## orthorhombic CrPdAs (Pnma, no. 62)
r²SCAN+rVV10 results
net magnetic moment μ: 1.05 μB/atom